Calculated properties

Compound, System, Functional, Result
gaseous GeH2Cl, name: chlorogermyl radical, ωB97X-D3(BJ), energy of zero-point vibrations 0.423 eV
gaseous PdOF⁺, "triplet, cation of: fluorooxopalladium", ωB97X-D3(BJ), energy of zero-point vibrations 0.103 eV
gaseous W(CO)(N2)⁺, "sextet, cation of: carbonyl(dinitrogen)tungsten", ωB97X-D3(BJ), energy of zero-point vibrations 0.413 eV; lowest vibrational frequency in the harmonic approximation 49 cm-1; highest harmonic vibrational frequency 2468 cm-1
gaseous PF5⁻, "doublet, anion of: phosphorus pentafluoride", ωB97X-D3(BJ), energy of zero-point vibrations 0.374 eV; lowest vibrational frequency in the harmonic approximation 218 cm-1; highest harmonic vibrational frequency 815 cm-1
gaseous InEt3⁺, "doublet, cation of: triethylindium", ωB97X-D3(BJ), energy of zero-point vibrations 5.267 eV
gaseous Ru(CO)3(NMe3), name: tricarbonyl(trimethylamine)ruthenium, ωB97X-D3(BJ), energy of zero-point vibrations 4.071 eV
gaseous AsCl2⁺, "singlet, cation of: arsenic dichloride", ωB97X-D3(BJ), energy of zero-point vibrations 0.076 eV
gaseous ZrCl4(C2H4), name: tetrachloro(ethylene)zirconium, ωB97X-D3(BJ), energy of zero-point vibrations 1.610 eV
gaseous OCH2CF3⁻, "singlet, anion of: 2,2,2-trifluoroethoxyl radical", ωB97X-D3(BJ), energy of zero-point vibrations 1.169 eV; lowest vibrational frequency in the harmonic approximation 131 cm-1; highest harmonic vibrational frequency 2700 cm-1
gaseous Sb(CF3)3⁻, "doublet, anion of: tris(trifluoromethyl)antimony", ωB97X-D3(BJ), energy of zero-point vibrations 1.062 eV
gaseous BH(OMe)⁺, "singlet, cation of: hydrido(methoxo)boron", ωB97X-D3(BJ), energy of zero-point vibrations 1.474 eV; lowest vibrational frequency in the harmonic approximation 158 cm-1; highest harmonic vibrational frequency 3246 cm-1
gaseous Ta(O)Me2⁺, "singlet, cation of: dimethyloxotantalum", ωB97X-D3(BJ), energy of zero-point vibrations 1.985 eV